DFT results

solid Mg2(iPr-amd)4, molecular crystal, space group C2/c, Z = 2 in the primitive cell
functional: rev-vdW-DF2
mean Mg-N bond length: 2.106 Å
mean bridged Mg-Mg distance: 3.096 Å
shortest intermolecular H-H contact: 2.10 Å
shortest intermolecular C-H contact: 2.79 Å
shortest intermolecular C-C contact: 3.66 Å